r2SCAN+rVV10 gives P6$_3$/mmc WB$_2$ (0001) deposited on P6$_3$/mmc YSF (0001) a shortest distance across of 2.04 Å and an interface dipole of 0.230 eV.
r2SCAN+rVV10 gives P4$_2$/mnm SnO$_2$ (100) deposited on P4/mbm KAlF$_4$ (001) a work of separation of 0.168 J/m², a shortest distance across of 2.94 Å and an interface dipole of 0.0584 eV.
r2SCAN+rVV10 gives Zn$_2$GaO$_2$N in No. 36 a formation energy of -1.34 eV/atom.
r2SCAN+rVV10 with HSE06 band edges gives Fm-3m K2S(111) on Fd-3m Si(111) a valence offset (film less substrate) of -0.101 eV and a conduction offset (film less substrate) of 2.14 eV.
r2SCAN meta-GGA predicts that Lu$_2$Se in No. 194 has a formation energy of -1.18 eV/atom.
r2SCAN with HSE06 band edges gives the Hf$_3$V/a-ZrO$_2$ interface (remark: a learned potential made the glass; doubtful) a hole barrier of 4.17 eV.
r2SCAN+rVV10 with HSE06 band edges predicts that a film of Fm-3m Cs$_2$TeCl$_6$ (110) on Ia-3 Y$_2$O$_3$ (110) has a valence offset (film less substrate) of -0.722 eV and a conduction offset (film less substrate) of -3.21 eV.
r2SCAN+rVV10 with HSE06 band edges predicts that a film of P4$_2$/m La$_2$Pd$_2$O$_5$ (100) on R-3m Al$_4$C$_3$ (0001) has a valence offset (film less substrate) of -1.38 eV and a conduction offset (film less substrate) of -0.667 eV.
r2SCAN+rVV10 gives Fm-3m TiN(100) on I41/amd Mo2N(001) a work of separation of 3.92 J/m², a shortest distance across of 2.09 Å and a contact potential of -0.937 eV.
r2SCAN+rVV10 gives single-layer SnO contacted by TiS$_2$ a unrelaxed work of separation of 0.247 J/m², a spacing of 3.41 Å, a work function of the contact of 5.97 eV and a change of vacuum level on adding the sheet of -0.572 eV.
r2SCAN with HSE06 band edges gives the Al$_3$Cd/a-ZrO$_2$ interface (remark: a learned potential made the glass; doubtful) a hole barrier of 4.30 eV.
r2SCAN+rVV10 gives P-3m1 Pr$_2$O$_2$Se (0001) deposited on I-42d CuInSe$_2$ (101) a work of separation of 0.535 J/m², a shortest distance across of 2.11 Å and an interface dipole of -0.844 eV.
HSE06 with r2SCAN's spin-orbit shift predicts that 1L-AlOCl/1L-SbI$_3$ has a calculated lower sheet's gap of 2.42 eV and a calculated upper sheet's gap of 7.51 eV.
r2SCAN+rVV10 gives R3m ZrCl$_2$ (0001) deposited on P6$_3$mc ZnO (0001)B, fit 2 a work of separation of 0.486 J/m² and a shortest distance across of 2.74 Å.
r2SCAN+rVV10 predicts that P6$_3$/mmc Tc (10-10) deposited on I-42d ZnSnP$_2$ (101) (remark: this method failed a lab check: work of separation) has a work of separation of 2.87 J/m².
r2SCAN+rVV10 gives the interface between Ir (001) and B-type pentoxide-type Nb$_2$O$_5$ (111) a spacing of 1.82 Å.